Calculated properties

We ran BEEF-vdW on rescaled rev-vdW-DF2 geometries on C absorbed interstitially just beneath the CoSi₂(110) surface with Co/Si termination (1.2 × 10¹⁴ C atoms/cm², most stable position in the 2.15–4.3 Å depth range) (remark: the same calculation in rev-vdW-DF2 missed its lab check on pure metals; metastable, as a structure with a displaced host atom lies lower) and found that its absorption energy (C referenced to gas-phase CH₄ − 2 H₂, negative = exothermic) is 3.85 eV and its relative energy vs. surface C is 1.44 eV.

We ran r²SCAN+rVV10 on rescaled rev-vdW-DF2 geometries on Cl absorbed interstitially just beneath the NiSi(111) surface with Ni/Si termination (axes b < a < c, 1.3 Cl atoms/nm², most stable site 2.15 to 4.3 Å deep) (remark: the same calculation in rev-vdW-DF2 missed its lab check on pure metals; a whole plane shifted sideways, so it may depend on the slab's size; metastable, as a structure with a displaced host atom lies over 1 eV lower) and found that its energy of absorption per Cl atom from HCl gas, releasing ½ H₂ gas (negative for exothermic uptake) is 5.68 eV and its relative energy vs. surface Cl is 7.40 eV.